DFT results

Crystal; Space group; Case; Method; Calculated min. direct gap [eV]
LaAgTa2O7; No. 119; -3% uniaxial strain along [110]; HSEsol; 2.683